AuIrS2 (space group R-3m) (+2% uniaxial strain along [0001], other dimensions held) was studied in DFT (r2SCAN), where its energy relative to the unstrained cell equals 7.649 meV/atom and its uniaxial stress, positive in tension equals 6.244 GPa.